Computed values

r2SCAN meta-GGA run on Mg contact on CdSe(0001) finished: interface energy = -1.15 J/m²